{"formula": "amorphous In-Ga-Zn-O (In:Ga:Zn = 2:1:2)", "case": "O atom (neighbours Zn at 1.95 Å (which has 4 O), In at 2.09 Å (6 O), In at 2.16 Å (6 O), In at 2.26 Å (6 O)), defect-free, quenched sample 2", "xc": "r2SCAN", "remark": "not checked against measurements; a learned potential made the glass", "initial-state ΔBE(O 1s) vs. the O mean in the defect-free film [eV]": -0.06}
{"formula": "an isolated pair of neutral C and Pd atoms", "case": "lowest electronic state found, spin-unrestricted", "xc": "scalar-relativistic Hartree-Fock", "remark": "unlike r2SCAN's", "number of spin-up minus spin-down electrons with the atoms 0.7 Å apart": 2, "number of spin-up minus spin-down electrons with the atoms 1.1 Å apart": 2, "number of spin-up minus spin-down electrons with the atoms 1.2 Å apart": 2, "number of spin-up minus spin-down electrons with the atoms 1.3 Å apart": 2, "number of spin-up minus spin-down electrons with the atoms 1.4 Å apart": 2, "number of spin-up minus spin-down electrons with the atoms 1.5 Å apart": 2}